First-principles data

crystal  space group  case  method  E_vac − EF [eV]
C2 Si1 Zr3(10-10) surface  P63/mmc, #194  -  DFT-r2SCAN  3.20
Ni1 P1 Zr2(111) surface  P21/m, #11  without spin polarization  DFT-r2SCAN  3.79
LiAg3O4  P-1  (11-1) surface  DFT-r2SCAN  5.81
MnP-type palladium monosilicide(011) surface  Pnma, #62  -  DFT-r2SCAN  4.80
Co2TiSi  Fm-3m  (331) surface  DFT-r2SCAN  3.88
Ge2 Mn1(112) surface  I4/mcm, #140  -  DFT-r2SCAN  4.28
Bi1 In3 Te2(001) surface  I4/mmm, #139  -  r²SCAN+rVV10  4.34
Nd3Bi2Se  P-3m1  (10-12) surface  r²SCAN+rVV10  3.34